Formula & Space group & Case & Theory & Remark & Result \\
\hline
orthorhombic nickel monosilicide & No. 62 & randomly distributed P_Si substitutional defects, 3.1 defects per 100 lattice sites, i.e. 6% of the Si sublattice & PBEsol & - & minimum P–P nearest-neighbor distance 2.74 Å; minimum interatomic distance r_min for P-Si pairs 2.62 Å; minimum interatomic distance r_min for P-Ni pairs 2.19 Å; minimum Si–Si nearest-neighbor distance 2.61 Å; minimum interatomic distance r_min for Si-Ni pairs 2.25 Å; minimum Ni–Ni nearest-neighbor distance 2.57 Å \\
amorphous solid Cu80P20 & - & melted and then quenched & PBEsol & a learned potential made the glass & shortest P–P nearest-neighbor distance 2.80 Å; shortest d(P–Cu) 2.19 Å; shortest Cu–Cu nearest-neighbor distance 2.33 Å \\
hexagonal ruthenium & No. 194 & randomly distributed P_Ru substitutional defects, 3.1 defects per 100 lattice sites & PBEsol & - & minimum P–P nearest-neighbor distance 2.98 Å; minimum interatomic distance r_min for P-Ru pairs 2.44 Å; minimum Ru–Ru nearest-neighbor distance 2.58 Å \\